Computed values

formula  case  theory  remark  initial-state O 1s core-level binding energy shift relative to the O average in the defect-free film [eV]  initial-state O 1s core-level shift (CLS) from the same atom's binding energy in the pristine structure [eV]
low-density a-InGaZnO<sub>4</sub> (ρ = 5.24 g/cm³)  O atom (bonded to 1 In, 1 Ga and 1 Zn; 3.20 Å from the defect) at interstitial H (charge -1; as H on metal; nearest metals Ga at 1.6 Å, In at 2.7 Å, Ga at 2.7 Å, Ga at 2.9 Å and Zn at 2.9 Å)  r²SCAN  not checked against measurements; a learned potential made the glass; usually not the lowest form at this charge; without the cell's charged background, about 0.2 eV higher per unit of positive charge; with the core hole its sign may differ  -0.06  -0.13